Calculated properties

crystal; symmetry; system; theory; result
MoRh2Cu; Pmmm; -; HSE; volume per atom 14 Å3/atom
PbSi5C2; Amm2; -; GGA-PBEsol; volume per atom 16 Å3/atom
InAlS2; Cm; -; LDA; "polycrystalline transverse sound velocity 2.211 km/s; elastic-constant Debye temperature TD 258.8 K"
Fr2PbCl4; I4/mmm, tetragonal; -; HSE; "cell parameter a 5.702 Å; c lattice constant 17.78 Å; crystallographic density Dx 4.568 g/cm3; nearest-neighbor distance averaged over all atoms 3.041 Å"
Zr2CuAs4; P-4m2, tetragonal; (001) biaxial strain, ε = +0.75%; GGA-PBEsol; "density of electronic states g(E) within roughly 0.2 eV on either side of the Fermi level 0.246 states/eV per atom; E(ε) − E(0) 0.800 meV atom⁻¹; direction-averaged in-plane stress σip (positive for tension) 1.119 GPa"
SrCaNBr; P2/m, monoclinic; -; GGA-PBEsol; "mean nearest-neighbour (NN) distance of strontium for a coordination number of 3 2.569 Å; mean nearest-neighbour (NN) distance of calcium for a coordination number of 3 2.488 Å"
TaMo2C3; P-6m2, hexagonal; -; SevenNet-l3i5 (machine-learned potential); volume per atom 11 Å3/atom
BaCdOS; P6_3mc, hexagonal; -; GGA-PBEsol; compression modulus 57 GPa
Cs3SO4F; P-43m, cubic; -; PBEsol+D4; static dielectric constant 7
RuAgGaAl; F-43m, cubic; -; MACE-MPA-0 (machine-learned potential); lowest optical-branch frequency at the BZ center (negative for an imaginary mode) 116.0 1/cm
perovskite YRuO3; -; (010) biaxial strain, ε = +2.4%; GGA-PBEsol; "maximum distance from Ru to its first-shell neighbors 2.099 Å; lattice strain Δd/d0 of the (010) planes -2.212 %"
PbCd4Te2Se3; Cm, monoclinic; -; GAM; volume per atom 36 Å3/atom